First-principles data

[r2SCAN meta-GGA] barium cerium oxide (BaCe₂O₄) [Pnma, #62], (001) surface plane: ΔE_ads of undissociated H₂ at the r²SCAN level = -0.09 eV
[a hydrogen-like model (on r²SCAN+rVV10's band mass)] CdGaSbTe [R3m, #160], Li interstitial (Liᵢ) (remark: a hydrogen-like estimate): donor ionization energy ΔE_D from the conduction band edge = 0.00 eV, energy separation between the deepest defect level and the nearest band edge = 0.00 eV